DFT results

## Y2Cu4As5 (I4/mmm, #139), -0.8% [110] uniaxial strain
hybrid DFT (HSE06) results
electronic DOS in a window of about ±0.4 eV centered on the Fermi energy: 0.245 states/eV per atom
strain energy Es: 0.469 meV per atom
uniaxial stress (+ tensile, − compressive): -1.014 GPa